Simulation summary

We ran r²SCAN on the undissociated screw dislocation in cubic indium(III) phosphide in F-43m, cubic (Burgers vector 1/2⟨110⟩, line along ⟨110⟩, lowest core structure found, dipole array with cores 20 Å apart) (remark: not checked against measurements) and found that its d_min(In-P) at the core is 2.51 Å, its upper limit of the indium–phosphorus bond lengths at the core is 2.68 Å, its P–P bond distance in the core is 2.24 Å and its In–In bond distance in the core is 2.81 Å.